DFT results

Ga₄Pt₂Mg₃ [C2/m] by TPSS (remark: doubtful: it includes the strain energy of another functional's geometry) -> formation energy -0.54 eV/atom
LuLaO₃ [Imma] by r²SCAN-L -> formation energy -3.67 eV/atom
AcInOSe2 [P4/nmm] by MS2 (remark: doubtful: it includes the strain energy of another functional's geometry) -> formation energy -1.89 eV/atom
W3Pd2 [I4/mmm] by DFT (PBEsol) -> formation energy 0.09 eV/atom
HfTa2C [Cmmm] by MACE-MPA-0 (machine-learned potential) -> formation energy -0.41 eV/atom
V₂TaN₃ [R32] by PET-MAD-S 1.6 (machine-learned potential) -> formation energy -1.38 eV/atom
Zn₃HgMgSe₅ [Imm2] by HSE06 hybrid DFT -> formation energy -0.85 eV/atom
Pb₂Te₂Se [Cmcm] by r2SCAN meta-GGA (remark: doubtful: it relaxed to a cell whose proportions differ from the given one's by over 8%) -> formation energy -0.34 eV/atom
Zn₃Cd₄MgSe₈ [P3m1] by r2SCAN meta-GGA -> formation energy -0.85 eV/atom
Pb₂Zn₂SSe₃ [P3m1] by HSE06 hybrid DFT -> formation energy -0.60 eV/atom
CuNi₂Ti₃ [P-3m1] by LAK (remark: doubtful: it includes the strain energy of another functional's geometry) -> formation energy -0.17 eV/atom
Cd₃S₂Se [P6₃mc] by PET-OMat-S (machine-learned potential) -> formation energy -0.63 eV/atom
InNbPt2 [P4/mmm] by SCAN+rVV10 -> formation energy -0.66 eV/atom
Pd₂AsTe₃ [P-3m1] by rev-vdW-DF2 (remark: doubtful: it includes the strain energy of another functional's geometry) -> formation energy -0.22 eV/atom
SnGeSSe₃ [P2₁/m] by rev-vdW-DF2 -> formation energy -0.27 eV/atom
BiAs₃Te₆ [P2₁/m] by PET-MAD-S 1.6 (machine-learned potential) -> formation energy -0.05 eV/atom